DFT results

compound  case  theory  remark  0 K thermochemical limit for the reaction [eV]
gas-phase dissociative ionization e⁻ + PdCp(allyl) → Pd(allyl)⁺ + Cp + 2 e⁻  -  r2SCAN-D4//ωB97X-D3(BJ)  not checked against measurements  9.60
gas-phase dissociative electron capture by [ZrF<sub>4</sub>(thf)] producing F⁻ and neutral [ZrF<sub>3</sub>(thf)]  thf: tetrahydrofuran  B2GP-PLYP-D3(BJ)//ωB97X-D3(BJ)  not checked against measurements  3.42
the gas-phase ion-pair formation e⁻ + CFClI → CClI⁺ + F⁻ + e⁻  -  r2SCAN-D4//ωB97X-D3(BJ)  not checked against measurements  9.52
dissociative electron capture by gaseous SO<sub>2</sub>F<sub>2</sub> to give SO<sub>2</sub>F + F⁻  -  r2SCAN-D4//ωB97X-D3(BJ)  not checked against measurements  1.08
the gas-phase ion-pair formation e⁻ + GeCl2(NH2) → GeCl2⁺ + NH2⁻ + e⁻  -  ωB97M-V//ωB97X-D3(BJ)  not checked against measurements  11.03
reaction ClO<sub>2</sub>F(g) + e⁻ → ClO<sub>2</sub>⁺(g) + F⁻(g) + e⁻  -  PBE0-D3(BJ)//ωB97X-D3(BJ)  not checked against measurements  9.52
reaction RhCl(PF3)2(g) + e⁻ → RhCl(PF3)⁻(g) + PF3⁺(g) + e⁻  -  PBE0-D3(BJ)//ωB97X-D3(BJ)  not checked against measurements  10.25
the gas-phase dissociative ionization e⁻ + Co(CO)2(NO) → Co(CO)(NO)⁺ + CO + 2 e⁻  -  B2GP-PLYP-D3(BJ)//ωB97X-D3(BJ)  not checked against measurements  8.61